DFT results

compound	symmetry	theory	interband ε2 (0.5 eV)	interband ε2 (0.75 eV)	interband ε2 (1 eV)	interband ε2 (1.25 eV)	interband ε2 (1.5 eV)	interband ε2 (2 eV)
rhombohedral Y2Rh3Al	R-3m, rhombohedral	r2SCAN	41	26	27	35	31	23